DFT results

crystal  case  functional  remark  ¹⁷O quadrupole coupling constant (C_Q) [MHz]
amorphous InGaZnO4 of low density (4.75 g/cm³)  O atom (bonded to 1 In, 1 Ga and 1 Zn at 1.81 to 2.09 Å), defect-free, quenched sample 2  HSE06 on r²SCAN geometries  such values missed their lab check; a learned potential made the glass  5.73
amorphous In-Ga-Zn oxide (In:Ga:Zn = 4:1:1)  O atom (bonded to 2 In and 1 Ga; to 2 In, 1 Ga and 1 Zn without the defect; 3.52 Å from the defect) at interstitial H (charge +1; as a hydroxyl; nearest metals Zn at 2.3 Å, In at 2.6 Å, Ga at 2.7 Å, In at 2.7 Å and In at 2.9 Å)  LAK on r²SCAN geometries  such values missed their lab check; a learned potential made the glass; includes a lasting rearrangement of the glass  3.99
amorphous oxide with a metal composition of In:Ga:Zn = 2:1:1  O atom (bonded to 1 Ga and 2 Zn at 1.84 to 1.99 Å), defect-free, quenched sample 6  LAK on r²SCAN geometries  such values missed their lab check; a learned potential made the glass  3.78